DFT results

At the DFT-HSE06 level, Ga on Al's site next to Zr on Al's site in alpha-Al2O3 in R-3c (charge 0, spin 1/2, about C1 symmetry, nucleus: Al with 6 O at 1.82 to 1.98 Å, 3.64 Å from the atom with the most spin) (remark: this charge is never the stable one; the isotropic part lacks core polarization) shows a ²⁷Al Fermi contact coupling A$_{iso}$ of 16.0 MHz and a ²⁷Al anisotropic hyperfine constant b (A∥ = a + 2b) of 0.91 MHz.